DFT results

1. NiGa on Si(001): r2SCAN with HSE06 band edges (remark: this method failed its lab check) E$_{c}$ − E$_{F}$ at the interface 0.49 eV, E$_{F}$ − E$_{v}$ at the interface 0.63 eV
2. rutile IrO$_{2}$(100)/orthorhombic ZrGeTe$_{4}$(010) interface: r2SCAN+rVV10 with HSE06 band edges (remark: this method failed a lab check: a barrier's change between two metals on one substrate) E$_{c}$ − E$_{F}$ at the interface 0.57 eV, E$_{F}$ − E$_{v}$ at the interface 0.07 eV
3. hexagonal C(0001)/tetragonal TeO$_{2}$(100) interface: r2SCAN+rVV10 with HSE06 band edges (remark: this method failed a lab check: a barrier's change between two metals on one substrate) E$_{c}$ − E$_{F}$ at the interface 1.96 eV, E$_{F}$ − E$_{v}$ at the interface 2.17 eV
4. Ru(0001)/LaGaO$_{3}$(120) interface: r2SCAN+rVV10 with HSE06 band edges (remark: the interface didn't stay intact) E$_{c}$ − E$_{F}$ at the interface 2.42 eV
5. PtGe$_{2}$/GaSb(110) metal-semiconductor junction: r2SCAN with HSE06 band edges (remark: this method failed a lab check: a barrier's change between two contacts on one III–V crystal; this method failed a lab check: a barrier's change between two nitrides or other such compounds on Si or Ge) E$_{c}$ − E$_{F}$ at the interface 0.52 eV, E$_{F}$ − E$_{v}$ at the interface 0.02 eV
6. ZrRu$_{2}$/InAs(001) metal-semiconductor junction: r2SCAN with HSE06 band edges (remark: this method failed its lab check) E$_{c}$ − E$_{F}$ at the interface -0.62 eV, E$_{F}$ − E$_{v}$ at the interface 0.87 eV
7. monolayer SnO supported on Ti(11$\bar{2}$0): r2SCAN+rVV10 with HSE06 band edges (remark: the sheet didn't stay whole; this method failed a lab check: a barrier's change between two contacts, against spectra) E$_{c}$ − E$_{F}$ at the interface 1.956 eV, E$_{F}$ − E$_{v}$ at the interface 2.032 eV
8. RhPb/AlGaN$_{2}$(0001) metal-semiconductor junction: r2SCAN with HSE06 band edges (remark: this method failed its lab check) E$_{c}$ − E$_{F}$ at the interface 1.30 eV, E$_{F}$ − E$_{v}$ at the interface 2.88 eV